DFT results

With r2SCAN, we obtain for CsCl-type CaPd (Pm-3m) (remark: without LO-TO splitting) a highest zone-center phonon of 156 cm-1. Calculations on Sr₅Bi₂OS (P4/mmm, No. 123) with r²SCAN+rVV10 (remark: has imaginary modes; without LO-TO splitting) yield a highest zone-center phonon of 327 cm-1. With r²SCAN+rVV10, we obtain for C₃H₅NS₂ (P1̄, No. 2) (remark: without LO-TO splitting) a highest zone-center phonon of 3208 cm-1. Calculations on Ca₂CoSi₂O₇ (P4̄2₁m, No. 113) with r²SCAN+U (remark: without LO-TO splitting) yield a highest zone-center phonon of 1028 cm-1. With r²SCAN+rVV10, we obtain for In2Te3 (Imm2) (remark: without LO-TO splitting) a highest zone-center phonon of 186 cm-1. Calculations on SnNb₂O₆ (C2/c, No. 15) with r2SCAN (remark: without LO-TO splitting) yield a highest zone-center phonon of 895 cm-1. With r2SCAN, we obtain for EuFe4P12 (Im-3) (remark: without LO-TO splitting) a highest zone-center phonon of 420 cm-1. With r2SCAN, we obtain for CuZnCr4S8 (F-43m) (remark: without LO-TO splitting) a highest zone-center phonon of 388 cm-1.